Simulation summary

Task: estimate the hybrid DFT (HSE06) result for substitutional P on the Si site with added H near the HfO2/Si(001) interface (top interface HfO2/Si(001), no. 1, 8.5 Å on the Si side) (remark: one site in one model; the passivant doesn't stay bonded at the defect; not checked against measurements).
Answer: H binding energy with respect to the isolated atom, Fermi energy at the valence-band edge of Si (positive if binding is favourable) 1.03 eV, energy required to remove H as a free atom with EF at the center of the Si bandgap 1.07 eV and binding energy relative to an isolated H atom with the Fermi level at the Si conduction band minimum (positive = bound) 1.64 eV

Q: What does HSE06 ΔSCF on r2SCAN+rVV10 geometries give for a surface O atom (bonded to Hf, and to Si of the adsorbate; level with the adsorbate-free surface's top heavy atom) beside the adsorbed product of the step O-SiH2(NHtBu)* + H2O → O-SiH2(OH)* + tBuNH2 (earlier: SiH2(NHtBu)2 binds at O-H and loses NHtBu as tBuNH2) on hydroxylated (-111) face of monoclinic-phase HfO2 bearing 2.3 terminal and 2.3 bridging OH groups per square nanometer (surface coverage 0.76 nm⁻²) (remark: its lab check passed, but had no case like this; the product may have lower forms)?
A: The EB(O 1s) (adsorbate-free surface E_vac = 0, calibrated to one experimental line) is 535.34 eV and the EB(O 1s) − EB(substrate O 1s) is 0.15 eV.

Task: estimate the r2SCAN ΔSCF on r2SCAN+rVV10 geometries result for an O atom (in a molecule with no bond to the surface; bonded to C and Hf; O-C 1.39 Å, O-Hf 1.90 Å) of intact adsorbed Hf(OMe)4 on Ru(0001), with a full layer of H in fcc hollows (coverage 0.99 per nm²) (remark: its lab check passed, but had no case like this; the hole is probably overscreened in this small cell).
Answer: O 1s binding energy (referenced to the Fermi level, calibrated to one measured line) 532.32 eV

Task: estimate the r2SCAN ΔSCF result for an In atom (with a share of the trapped electrons; neighbours O at 2.10, 2.13, 2.21 and 2.36 Å; nearest metal In at 2.86 Å; 2.94 Å from the defect) at interstitial H (charge -1; as a hydroxyl; nearest metals In at 2.6 Å, Zn at 2.6 Å, Zn at 2.6 Å, In at 2.7 Å and In at 2.8 Å) in amorphous In-Ga-Zn oxide (In:Ga:Zn = 2:1:2) (remark: not checked against measurements; a learned potential made the glass; it may ionize in a larger cell; metals trap two of the electrons, and in HSE06 such forms are almost never as stable as charge +1; without the cell's charged background, about 0.2 eV higher per unit of positive charge).
Answer: In 3d chemical shift in binding energy, referenced to the average of all In sites in the defect-free film -0.45 eV